Simulation summary

At the r²SCAN level, orthorhombic MgZrZn6 (space group No. 38) shows a width of the energy range where the principal components of Re ε differ in sign of 0.00 eV and an interband ε2 averaged over 800–2500 nm of 39.
At the r²SCAN level, trigonal Ca2Pd12As7 (space group No. 147) shows an electric field gradient Vzz at Ca of -0.24 ×10²¹ V/m², an EFG asymmetry parameter η at the Ca site of 0.00, a magnitude of CQ(Ca) of 0.234 MHz and a highest Ca NQR frequency of 0.050 MHz.